First-principles data

According to DD-r2SCAN, Fe on Ga's site next to P on N's site in wurtzite GaN (P63mc) (in its lowest form at each charge) (remark: not checked against measurements) has a lowest eigenvalue of the elastic dipole tensor in charge state +1, with the Fermi level at the VBM (positive for lattice expansion) of 8.5 eV, a median eigenvalue of P_ij for q = +1 and E_F = E_v (positive = lattice expansion) of 21.7 eV and an elastic dipole tensor, max. principal value (q = +1, E_F at VBM, > 0 for expansion) of 21.7 eV.
At the r2SCAN meta-GGA level, a complex of O in an interstitial position and a Sc atom occupying a Si lattice site in 4H-SiC (P6₃mc) (most stable geometry for each charge state) (remark: not checked against measurements) shows a lowest eigenvalue of the elastic dipole tensor in charge state -1, with the Fermi level at the VBM (positive for lattice expansion) of 14.6 eV, a median eigenvalue of P_ij for q = -1 and E_F = E_v (positive = lattice expansion) of 23.2 eV and an elastic dipole tensor, max. principal value (q = -1, E_F at VBM, > 0 for expansion) of 44.0 eV.
According to r2SCAN meta-GGA, a complex of a Ta atom occupying a Hf lattice site and a Si atom occupying a Hf lattice site in HfO₂ (hafnium oxide) (Pca2₁) (most stable geometry for each charge state) (remark: not checked against measurements) has a lowest eigenvalue of the elastic dipole tensor in charge state +1, with the Fermi level at the VBM (positive for lattice expansion) of -14.9 eV, a median eigenvalue of P_ij for q = +1 and E_F = E_v (positive = lattice expansion) of -4.0 eV and an elastic dipole tensor, max. principal value (q = +1, E_F at VBM, > 0 for expansion) of 7.3 eV.
According to DD-r2SCAN, Ca on Y's site next to F on O's site in cubic Y2O3 (Ia-3) (in its lowest form at each charge) (remark: the supercell may bias an open shell's anisotropy; not checked against measurements) has a lowest eigenvalue of the elastic dipole tensor in charge state +1, with the Fermi level at the VBM (positive for lattice expansion) of 2.7 eV, a median eigenvalue of P_ij for q = +1 and E_F = E_v (positive = lattice expansion) of 4.0 eV and an elastic dipole tensor, max. principal value (q = +1, E_F at VBM, > 0 for expansion) of 4.9 eV.
At the r2SCAN meta-GGA level, a complex of a substitutional Mg dopant and a substitutional Ge dopant in cubic diamond (C) (most stable geometry for each charge state) shows a lowest eigenvalue of the elastic dipole tensor in charge state -1, with the Fermi level at the VBM (positive for lattice expansion) of 38.1 eV, a median eigenvalue of P_ij for q = -1 and E_F = E_v (positive = lattice expansion) of 62.2 eV and an elastic dipole tensor, max. principal value (q = -1, E_F at VBM, > 0 for expansion) of 63.4 eV.
At the DD-r2SCAN level, Sc on Hf's site next to W on Hf's site in HfZrO4 (Pc) (an ordered alloy, in its lowest form at each charge) (remark: the supercell may bias an open shell's anisotropy; not checked against measurements) shows a P_min (q = 0), lowest principal value of the elastic dipole tensor P_ij (P > 0 for expansion) of -7.5 eV, an intermediate eigenvalue of the elastic dipole tensor in charge state 0 (positive for lattice expansion) of -5.3 eV and a P_1 in the 0 charge state (elastic dipole principal values ordered P_1 ≥ P_2 ≥ P_3, positive for dilatation of the crystal) of -3.8 eV.
At the DD-r2SCAN level, Mg on Zr's site next to Y on Zr's site in monoclinic ZrO2 (P21/c) (in its lowest form at each charge) (remark: not checked against measurements) shows a lowest eigenvalue of the elastic dipole tensor in charge state -1, with the Fermi level at the VBM (positive for lattice expansion) of -0.6 eV, a median eigenvalue of P_ij for q = -1 and E_F = E_v (positive = lattice expansion) of 5.8 eV and an elastic dipole tensor, max. principal value (q = -1, E_F at VBM, > 0 for expansion) of 17.0 eV.